Computed values

With DFT (r2SCAN), we obtain for Rh substituting for Li (site 2 of 2) in hexagonal LiO (space group P63/mmc) (1 in 16) (remark: doubtful) a net spin moment of the cell of 0.000 μB. With PBEsol+DMFT, we obtain for the (100) surface plane of MnCo$_{3}$ (space group I4/mmm) (3.5-Å-thick slab) a theoretical band gap of 0.00 eV. Calculations on AuSb (space group R-3m) with DFT-PBEsol yield a density of states within about 0.2 eV of the Fermi level of 0.462 states/eV per atom and a mean Fermi velocity of 9.548 10⁵ m/s. Calculations on a Ti-for-Nb substitution (TiNb) in MgNbPd$_{6}$ (space group P4/mmm) (1 in every 4 substituted) with SevenNet-0 (machine-learned potential) yield a substitution energy of -0.78 eV. With GW (G₀W₀@r2SCAN), we obtain for InAlBP$_{3}$ (space group P3m1) a theoretical band gap of 0.95 eV. Calculations on Zn$_{2}$TiSnO$_{6}$ (space group R3) with DFT-PBEsol yield an elastic Debye temperature of 552.1 K. Calculations on FeCo$_{5}$Ga$_{4}$ (space group P4/mmm) with PET-OMat-S (machine-learned potential) yield an energy of formation of -0.23 eV/atom. Calculations on the (100) surface plane of Rh$_{3}$Sn$_{4}$ (space group C2/m) (12.5-Å-thick slab) with SCAN+rVV10 yield a work function of 4.37 eV. With DFT (r2SCAN), we obtain for W4IrRh3Ni16 (space group P-43m) an energy of formation of -0.06 eV/atom. Calculations on Ta substituting for Rh in CsCl-type RhIn (space group Pm-3m) (3.12% Ta) with DFT (r2SCAN) yield a lattice constant a of 3.210 Å, a mean distance from the doped site to its 8 nearest neighbours of 2.832 Å and a change in volume per atom of 0.569 %. With revPBE0, we obtain for Rb at the K position in KH4F5 (space group I41/a) (1-in-4 replacement) a theoretical widest gap near the Fermi level of 10.51 eV and a theoretical gap between filled and empty levels of 10.51 eV. With DFT-PBEsol, we obtain for CaMnRuSi2 (space group I-4m2) a density of states within about 0.4 eV of the Fermi level of 0.522 states/eV per atom, a spin polarisation near the Fermi level of -7.28 % and a largest spin moment on one atom of 2.392 μB.